compound & space group & system & theory & remark & isotropic ¹⁷O hyperfine coupling a [MHz] & axial ¹⁷O hyperfine coupling b (A∥ = a + 2b) [MHz] & quadrupole coupling eQVzz/h of ¹⁷O [MHz] & net spin on the atom (in its Voronoi cell) [electrons] \\
\hline
quartz (SiO$_{2}$) & P3$_{2}$21, No. 154 & complex formed by F on the O site and a H interstitial, charge +1, spin 1/2, about C1 symmetry, nucleus: O with 2 Si at 1.61 to 1.62 Å, 2.48 Å from the atom with the most spin & DD-PBE0 on HSE06 geometries & this charge is never the stable one & -13.7 & -2.61 & -5.45 & 0.013 \\
HfO2 & Pca21 & interstitial O, charge -1, spin 1/2, about C1 symmetry, nucleus: O with 1 O at 2.00 Å and 3 Hf at 2.06 to 2.32 Å, part of the defect, 2.0 Å from the atom with the most spin & PBEsol on HSE06 geometries & this charge is never the stable one; the electron may be partly the host's own & -64.0 & -56.7 & -5.91 & 0.357 \\
α-Al$_{2}$O$_{3}$ & - & complex formed by Mg on the Al site and an Al monovacancy, charge -1, spin 1/2, about C1 symmetry, nucleus: O with 3 Al at 1.86 to 1.92 Å, with the most spin & DD-PBE0 on HSE06 geometries & the ground state is unsure & -57.1 & -127 & -13.9 & 0.822 \\